Simulation summary

compound	symmetry	system	method	result
Ba2SmSbO6	Fm-3m	-	r2SCAN shifted to the HSE06 gap	onset of direct absorption at 10 per μm 6.69 eV; direct absorption at 589 nm 0.00 per μm; efficiency of an ideal solar cell 0.5 μm thick by direct absorption 0.0 %
IrY<sub>2</sub>Ge<sub>6</sub>	Cmce	-	r2SCAN meta-GGA	states at the Fermi level per eV per atom of its element (Y 4d) 0.36; states at the Fermi level per eV per atom of its element (Ir 5d) 0.21; states at the Fermi level per eV per atom of its element (Ge 4s) 0.015; states at the Fermi level per eV per atom of its element (Ge 4p) 0.13
PtCOI<sub>2</sub>	C2/c	-	r2SCAN+rVV10	electrons per atom (filled shells, Pt 5d) 8.7; band centre from the valence band top (filled shells, Pt 5d) -2.97 eV; electrons per atom (filled shells, C 2p) 2.1; band centre from the valence band top (filled shells, C 2p) -7.03 eV; electrons per atom (filled shells, O 2p) 4.3; band centre from the valence band top (filled shells, O 2p) -6.79 eV
PtRbF<sub>6</sub>	P-1	-	r2SCAN meta-GGA	cohesive energy with spin-orbit coupling 3.38 eV/atom
Mg<sub>2</sub>Li<sub>2</sub>Si<sub>4</sub>O<sub>11</sub>	P-1	-	r2SCAN meta-GGA	elastic constant (C11) 188 GPa; elastic constant (C12) 24.4 GPa; elastic constant (C13) 48.4 GPa; elastic constant (C22) 139 GPa; elastic constant (C23) 40.1 GPa; elastic constant (C33) 203 GPa
In<sub>9</sub>Ru<sub>4</sub>Y<sub>11</sub>	Cmmm	99Ru Mössbauer parameters	r2SCAN meta-GGA	isomer shift against Ru metal (Ru) -0.15 mm/s; quadrupole coupling (Ru) 0.48 mm/s; field gradient Vzz (Ru) 6.21 ×10²¹ V/m²; field gradient's asymmetry (Ru) 0.63
C<sub>32</sub>H<sub>26</sub>CoF<sub>6</sub>N<sub>2</sub>O<sub>6</sub>	P-1	-	r2SCAN+rVV10 shifted to the HSE06 gap	refractive index at long wavelengths 1.72; electronic permittivity 2.96; refractive index at 589 nm 1.77; birefringence at long wavelengths 0.335; birefringence at 589 nm 0.393; Abbe number 19
CaAgMnCl6	P-31c	-	r2SCAN+U	electrons per atom (filled shells, Ag 4d) 9.7; band centre from the Fermi level (filled shells, Ag 4d) -2.49 eV; electrons per atom (filled shells, Mn 3d) 5.1; band centre from the Fermi level (filled shells, Mn 3d) -3.63 eV; electrons per atom (filled shells, Cl 3p) 5.6; band centre from the Fermi level (filled shells, Cl 3p) -2.43 eV